| formula | symmetry | system | method | remark | result |
|---|---|---|---|---|---|
| Zn2OCl2 | Fddd | +0.5% uniaxial strain parallel to [001] | MACE-MPA-0+D3(BJ) (machine-learned potential) | - | E(ε) − E(0) 0.115 meV atom⁻¹; σ (uniaxial, tension positive) 0.432 GPa |
| Cr-Co compound Cr8Co | I4/mmm | -1.2% uniaxial strain parallel to [100] | DFT-r2SCAN | doubtful | E(ε) − E(0) 1.732 meV atom⁻¹; σ (uniaxial, tension positive) -4.180 GPa |
| Cu-Al compound CuAl8 | I4/mmm | under biaxial strain of +2% in the (001) plane, other dimensions fixed | DFT-PBEsol | doubtful | E(ε) − E(0) 8.352 meV atom⁻¹ |
| indium nitride (InN) | - | under +2.25% shear between [1-100] and [11-20] | DFT-PBEsol | - | E(ε) − E(0) 1.292 meV atom⁻¹; shear stress 1.196 GPa |
| H3GaNF3 | Aem2 | biaxially strained by +0.75% in the (010) plane | PET-OMat-S+D3(BJ) (machine-learned potential) | - | E(ε) − E(0) 0.262 meV atom⁻¹; average in-plane normal stress (+ tensile, − compressive) 0.592 GPa |
| SnSb2O6 | C2/c | -0.8% biaxial strain in the (001) plane | DFT-PBEsol | - | E(ε) − E(0) 1.314 meV atom⁻¹; average in-plane normal stress (+ tensile, − compressive) -1.780 GPa |
| barium nickel oxide (Ba3NiO4) | R-3c | biaxially strained by +0.5% in the (0001) plane | PET-OMat-S (machine-learned potential) | - | E(ε) − E(0) 0.407 meV atom⁻¹; average in-plane normal stress (+ tensile, − compressive) 0.686 GPa |
| PdSn3 | Cmce | +3% biaxial strain in the (100) plane | PET-OMat-S (machine-learned potential) | - | E(ε) − E(0) 13.75 meV atom⁻¹; average in-plane normal stress (+ tensile, − compressive) 2.749 GPa |